Computed values

r2SCAN+rVV10 predicts that a Zr atom (bonded to 4 Cl) of gaseous zirconium tetrachloride (ZrCl4) (isolated-molecule calculation) has a bond length Zr-Cl of 2.32 Å.